Computed values

H₂S on hydroxylated wurtzite ZnO(0001) (5.6 bridging OH/nm²), coverage 0.92 per nm², intact; ωB97M-V//r²SCAN+rVV10 (remark: not checked against measurements; the slab has an unscreened polarization field; at best metastable, as a reacted form is lower in r2SCAN+rVV10; a bond of the surface opens); E_slab+ads − E_slab − E_ads,free -0.38 eV
Mo-site Ir in free-standing 2H-MoS₂ single layer; dielectric-dependent range-separated hybrid r²SCAN; highest thermodynamically stable charge state 2 e; smallest stable q (signed) -1 e